DFT results

With r2SCAN+rVV10, we obtain for TaTeCl9 in P-1, #2 an E_hull of 0.0 meV/atom, a cohesive energy of 3.33 eV per atom, a density of 3.49 g/cc and an energy of formation including the spin-orbit interaction of -1.266 eV per atom.